DFT results

formula  space group  case  theory  remark  result
TiB2  #191  Li diffusion via vacancies, on Ti's site, paired with a vacancy of Ti  DFT (r2SCAN)  not checked against measurements; may not be converged with the cell's size  solute-vacancy binding energy (positive if they attract) -0.46 eV
Cl diffusion along the Σ5 (001) twist grain boundary in fcc Ir  -  -  DFT (r2SCAN)  this method missed its lab check  energy of the substitutional Cl above the most stable state of Cl there 0.32 eV; energy of the pair of substitutional Cl and a vacancy on Ir sites above the most stable state of Cl there 0.00 eV; energy of the Cl interstitial or interstitialcy above the most stable state of Cl there 2.15 eV
Ge  #227  substitutional As on the Ge site at a perfect screw dislocation, Burgers vector 1/2⟨110⟩, line along ⟨110⟩, core structure: glide set, reconstructed with a double period, one defect per 16.1 Å of line  DFT (r2SCAN)  this method missed its lab check in Si; the clean core has a lower form, which was corrected for  binding energy to the dislocation (positive if they attract, Fermi level 0.05 eV above the valence band) 0.14 eV; binding energy to the dislocation (positive if they attract, Fermi level 0.15 eV above the valence band) 0.22 eV
hydroxylated hexagonal La2O3(0001) with a surface OH concentration of 10.0 × 10¹⁴ cm⁻²  -  surface O atom (bonded to H and 3 La; 0.2 Å below the adsorbate-free surface's top heavy atom) beside reacted SiHCl3 (split into Cl2HSi (on O) and Cl (on La)), coverage 0.83 per nm²  HSE06 ΔSCF on r²SCAN+rVV10 geometries  its lab check passed, but had no case like this; one of several forms of this termination; the surface is metastable, as it has a lower form; the substrate's O line converged slowly; other products may be lower; a little less sure, as it converged slowly  core-level O 1s binding-energy shift (relative to the substrate's own line) 1.99 eV
rearranged form of fluorinated β-Ga2O3(010), with terminal F and bridging F  -  recoil ejection of F from the surface, kick 25° from the outward normal at a random open azimuth to the F atom, which has 1 F-Ga bond to the surface and is outermost, 1.37 nm² cell at 0 K  r²SCAN+rVV10 on r²SCAN geometries  not checked against measurements  frozen-atom removal energy (to take neutral F far away with every atom frozen) 5.21 eV
sinoite (Si2N2O)  -  Sc incorporated on the Si sublattice (Sc_Si), charge +1, spin 1, about C1 symmetry, nucleus: Sc with 1 O at 1.85 Å and 4 N at 1.97 to 2.87 Å, part of the defect, 2.17 Å from the atom with the most spin  r²SCAN on HSE06 geometries  transition-metal guests' couplings missed their lab check  isotropic ⁴⁵Sc hyperfine coupling a -16.2 MHz; axial ⁴⁵Sc hyperfine coupling b (A∥ = a + 2b) 0.79 MHz
reaction Mo(PhMe)2* → Mo(cyclo[C(CH2)CHCHCHCHCH])(PhMe)* + H* on Mo(110) precovered with 9.1 O per nm²  -  1.75 nm² cell  r²SCAN+rVV10//rev-vdW-DF2  the same calculation in rev-vdW-DF2 missed its lab check on clean surfaces' barriers; the barrier may be too high, as the path starts above the reactants' lowest state; the layer rearranges into a higher form than its reference, and a lower one may exist  reverse activation barrier from the separately adsorbed products 3.00 eV
Si/1H-WS2 (one Si atom, free-standing monolayer, one top-side V_S)  -  -  rev-vdW-DF2 on r²SCAN+rVV10 geometries  r2SCAN+rVV10 missed the one such barrier measured; bonds of the sheet break open; the atom probably desorbs more easily than it passes; assumes that the spin changes freely; partly strain, at r2SCAN+rVV10's lattice constant  barrier to pass through the sheet from where it lands (from above) 4.33 eV; barrier to pass through the sheet from where it lands (from below) 2.21 eV
Ge-H bond cleavage in GeH3-H by HF in the presence of H3O⁺ in water  -  3 further explicit waters, etchant at 1 mol/L, its parts already together, direct path with no adduct  r²SCAN-D4/SMD//B3LYP-D4  this method missed its lab check; the change with temperature is unreliable; ωB97M-V's barriers for Ge and SiGe are far above those from measured etch rates  log10 of the Eyring rate per bond in s⁻¹ (80 °C, 1 mol/L of preassociated etchant) -6.0
TiN  #225  [11-2]-oriented open step on the nitrogen-terminated (111) face, unreconstructed, one layer high, from the vicinal (7 11 9) surface with terraces 13.4 Å wide, lowest-energy edge termination in PBEsol at midway chemical potentials, whose least coordinated atom is N with 3 neighbours, with 1 fewer N atom per period than the crystal and its terraces would have, for the Ti atom with 5 neighbours within 2.53 Å  DFT (PBEsol)  -  outward displacement from the bulk site (normal to the vicinal surface) -0.07 Å; mean change in its bond lengths from the bulk -3.9 %; centre of its occupied d states (relative to the Fermi level) -3.59 eV
wurtzite AlN  P63mc  O on N's site next to Zn on Al's site, charge +1, spin 1/2, about Cs symmetry, nucleus: Al with 4 N at 1.87 to 1.91 Å, 1.91 Å from the atom with the most spin, mean of 2 alike  hybrid DFT (HSE06)  the isotropic part lacks core polarization  principal ²⁷Al hyperfine value (smallest in size) -20.3 MHz; principal ²⁷Al hyperfine value (middle in size) -22.5 MHz; principal ²⁷Al hyperfine value (largest in size) -23.0 MHz
atomic Si adsorbed on Ni-terminated δ-Ni2Si(100) (axes b < a < c) precovered with 15.3 Si per nm²  -  1.05 nm² cell  r²SCAN+rVV10//rev-vdW-DF2  the same calculation in rev-vdW-DF2 missed its lab check on clean surfaces; the surface itself rearranges  change in adsorption energy from the clean surface (positive if weaker) 0.69 eV